DFT results

* H interstitial near the interfaces of a HfO<sub>2</sub>/SiO<sub>2</sub>/Si(001) gate stack, 2.0 Å into amorphous HfO<sub>2</sub> from interface 3 (the second SiO<sub>2</sub>/HfO<sub>2</sub> interface), bonded to 1 O at charge +1 and to 2 Hf at charge -1: TASK (remark: one site in one model; shallow levels aren't counted; its depth differs with its charge) stable charge state throughout the Si band gap -1 e
* Si dangling bond (backed by three O) with added SH near the interface of SiO2 on Si(110), 4.3 Å deep in a-SiO<sub>2</sub>, measured from interface 2: HISS (remark: one site in one model; shallow levels aren't counted; a lower structure may be missing) stable charge state throughout the Si band gap 0.00 e
* near-interface N vacancy in Si<sub>3</sub>N<sub>4</sub>/Si(111), within a-Si<sub>3</sub>N<sub>4</sub>, 2.4 Å beyond interface 1, first shell of 3 Si: HISS (remark: one site in one model; shallow levels aren't counted) stable charge state throughout the Si band gap 1 e